Simulation summary

ordered CdTe₀.₇₅Se₀.₂₅ (No. 215), ε_biax = +3% in the (111) plane | DFT-LDA | strain energy Es 13.38 meV atom⁻¹ | mean in-plane stress σ∥ (positive = tensile) 2.295 GPa
ordered WS₀.₅Se₁.₅ (No. 12), ε_biax = +1% in the (100) plane | GFN1-xTB (tight binding) | strain energy Es 2.363 meV atom⁻¹ | mean in-plane stress σ∥ (positive = tensile) 2.030 GPa
AuPb₄ (No. 68), +3.6% [100]/[001] shear strain | EAM (force field) | strain energy Es 1.113 meV atom⁻¹ | shear component of the stress tensor 0.337 GPa
YSc₄InN₆ (No. 38), ε_biax = -1.2% in the (001) plane | MACE-MPA-0 (machine-learned potential) | strain energy Es 2.616 meV atom⁻¹ | mean in-plane stress σ∥ (positive = tensile) -2.475 GPa
sodium manganese dioxide (No. 13), -2.4% (010) biaxial strain, out-of-plane dimension fixed | SevenNet-l3i5+D3(BJ) (machine-learned potential) | strain energy Es 10.74 meV atom⁻¹ | mean in-plane stress σ∥ (positive = tensile) -6.816 GPa
GeSSe, sheet, +2.4% uniaxial strain in its plane, at right angles to a shortest lattice vector, other dimensions held | PW91 | strain energy Es 4.358 meV atom⁻¹ | in-plane uniaxial stress (+ tensile, − compressive) 1.721 N/m
Ga₂NP (No. 156), +0.75% strain applied along the [112̄0] axis | PET-OMat-S (machine-learned potential) | strain energy Es 0.419 meV atom⁻¹ | uniaxial stress σ (positive in tension) 1.107 GPa
tetragonal silicon disulfide, -1.5% strain applied along the [100] axis | DFT (PBE) | strain energy Es 0.509 meV atom⁻¹ | uniaxial stress σ (positive in tension) -0.474 GPa
Fe3CoNi8 (Pmmm), -3.6% biaxial strain in the (001) plane | MEAM (force field) | strain energy Es 29.07 meV atom⁻¹ | mean in-plane stress σ∥ (positive = tensile) -12.14 GPa
ordered In₀.₄Ga₀.₂Al₀.₄Sb (No. 160), +1% strain along the [11̄00] axis, no transverse cell relaxation | DFT (PBE) | strain energy Es 0.707 meV atom⁻¹ | uniaxial stress σ (positive in tension) 0.737 GPa
ordered Sc₀.₇₅In₀.₂₅N (No. 221), ε_biax = -2.4% in the (001) plane | WC | strain energy Es 18.87 meV atom⁻¹ | mean in-plane stress σ∥ (positive = tensile) -11.41 GPa
RuGe₂ (No. 64), ε_biax = +2% in the (001) plane | PET-MAD-S 1.6 (machine-learned potential) | strain energy Es 6.417 meV atom⁻¹ | mean in-plane stress σ∥ (positive = tensile) 3.227 GPa
In2PAs (P-4m2), +2% uniaxial strain along [001], other dimensions held | SevenNet-l3i5+D3(BJ) (machine-learned potential) | strain energy Es 2.982 meV atom⁻¹ | uniaxial stress σ (positive in tension) 1.728 GPa
GaAl5N3P3 (Cm), +1% biaxial strain in the (001) plane, other dimensions held | DFT (PBEsol) | strain energy Es 2.272 meV atom⁻¹ | mean in-plane stress σ∥ (positive = tensile) 2.498 GPa
PbSn4Te5 (I4/mmm), +2% uniaxial strain along [100] | DFT (PBE) | strain energy Es 2.089 meV atom⁻¹ | uniaxial stress σ (positive in tension) 0.988 GPa
MgZn₅O₆ (No. 156), +1.5% strain applied along the [11̄00] axis | PET-OMat-S+D3(BJ) (machine-learned potential) | strain energy Es 1.022 meV atom⁻¹ | uniaxial stress σ (positive in tension) 1.784 GPa
PbZnI₄ (No. 156), ε_biax = +1.2% in the (0001) plane | CHGNet 0.3.0+D3(BJ) (machine-learned potential) | strain energy Es 0.912 meV atom⁻¹ | mean in-plane stress σ∥ (positive = tensile) 0.357 GPa
Sr2HfSnO6 (I4/m), +2% uniaxial strain along [110], other dimensions held | DFT-LDA | strain energy Es 4.666 meV atom⁻¹ | uniaxial stress σ (positive in tension) 5.625 GPa
Si₂CN₄ (No. 41), +2% (001) biaxial strain, out-of-plane dimension fixed | PET-OMAD-S (machine-learned potential) | strain energy Es 14.17 meV atom⁻¹ | mean in-plane stress σ∥ (positive = tensile) 8.332 GPa
ordered W₀.₇₅Mo₀.₂₅S₂ (No. 44), -1% strain applied along the [100] axis | MACE-MPA-0+D3(BJ) (machine-learned potential) | strain energy Es 1.462 meV atom⁻¹ | uniaxial stress σ (positive in tension) -2.646 GPa
FeCoB2 (Pmn21), -3% uniaxial strain along [010] | CHGNet 0.3.0 (machine-learned potential) | strain energy Es 3.005 meV atom⁻¹ | uniaxial stress σ (positive in tension) -3.985 GPa
Ge5Si3 (Cm), +4.5% uniaxial strain along [100], other dimensions held | GFN1-xTB (tight binding) | strain energy Es 18.18 meV atom⁻¹ | uniaxial stress σ (positive in tension) 5.189 GPa
ordered AlAs₀.₅Sb₀.₅ (No. 156), +2% (0001) biaxial strain, out-of-plane dimension fixed | PET-OMAD-S (machine-learned potential) | strain energy Es 8.633 meV atom⁻¹ | mean in-plane stress σ∥ (positive = tensile) 2.556 GPa
SrMnTiSe₄ (No. 74), ε_biax = -3% in the (001) plane | PET-OMat-S (machine-learned potential) | strain energy Es 10.29 meV atom⁻¹ | mean in-plane stress σ∥ (positive = tensile) -2.182 GPa
Ge3Sn2SiN8 (Pm), +3% uniaxial strain along [100], other dimensions held | PET-OMat-S (machine-learned potential) | strain energy Es 8.385 meV atom⁻¹ | uniaxial stress σ (positive in tension) 6.527 GPa
gallium-I, -0.8% strain applied along the [010] axis | MACE-MPA-0 (machine-learned potential) | strain energy Es 0.188 meV atom⁻¹ | uniaxial stress σ (positive in tension) -0.355 GPa
TaNi3 (Pmmn), +1% uniaxial strain along [001] | SevenNet-0 (machine-learned potential) | strain energy Es 0.605 meV atom⁻¹ | uniaxial stress σ (positive in tension) 1.588 GPa
Ba₂TiSnO₆ (No. 123), -2.4% (100) biaxial strain, out-of-plane dimension fixed | DFT (PBEsol) | strain energy Es 21.72 meV atom⁻¹ | mean in-plane stress σ∥ (positive = tensile) -11.19 GPa
Pb9TiO11 (P4), -2.25% biaxial strain in the (001) plane, other dimensions held | PET-OMat-S+D3(BJ) (machine-learned potential) | strain energy Es 8.890 meV atom⁻¹ | mean in-plane stress σ∥ (positive = tensile) -3.661 GPa
ordered Ba₀.₅Sr₀.₅TiO₃ (No. 225), ε_biax = +0.75% in the (111) plane | rigid-ion Morse (force field) | strain energy Es 1.621 meV atom⁻¹ | mean in-plane stress σ∥ (positive = tensile) 2.743 GPa
AlAsS₂Se₂ (No. 81), +1% strain applied along the [110] axis | PET-OMat-S+D3(BJ) (machine-learned potential) | strain energy Es 0.050 meV atom⁻¹ | uniaxial stress σ (positive in tension) 0.073 GPa
ZnIn₂SiO₆ (No. 148), ε_biax = +2% in the (0001) plane | PET-MAD-S 1.6 (machine-learned potential) | strain energy Es 11.35 meV atom⁻¹ | mean in-plane stress σ∥ (positive = tensile) 8.476 GPa